With PBE0@PBE, we obtain for anti-Ruddlesden–Popper Ca$_{4}$Bi$_{2}$O (+3% uniaxial strain along [001], other dimensions held) a theoretical band gap of 2.32 eV. With GW (G0W0@PBE), we obtain for trigonal ordered Ga$_{0.5}$Al$_{0.5}$N in No. 156 (P3m1 order with 33% unlike pairs) a theoretical band gap of 3.88 eV. With DFT-PBE, we obtain for ZrPtSi in P4222 a theoretical band gap of 0.00 eV. With GW (G0W0@PBE), we obtain for monoclinic HfPtS$_{2}$Se$_{2}$ in No. 6 (+4.5% shear strain between [010] and [100]) a theoretical band gap of 1.06 eV. Calculations on cubic Ba$_{3}$GeSe$_{4}$ in No. 221 (on the lattice of Ba3GeS4) with HSE06@PBE (remark: doubtful: the k-mesh, or the interpolation on it, may be too coarse) yield a theoretical band gap of 1.55 eV. Calculations on α-CsCl (+1.5% biaxial strain in the (110) plane) with HSE06@PBE yield a theoretical band gap of 6.18 eV. Experimentally, unstrained CsCl (Pm-3m) has a band gap of 8.2 eV. With hybrid DFT (HSE06), we obtain for a 2D sheet of HfSnS$_{2}$Se$_{2}$ (remark: doubtful: the gap is so narrow that the bands may be crossed or inverted) a theoretical band gap of 0.11 eV. Calculations on a sheet of WSSe (-1.6% biaxial strain in its plane) with HSE06@PBE yield a theoretical band gap of 2.29 eV.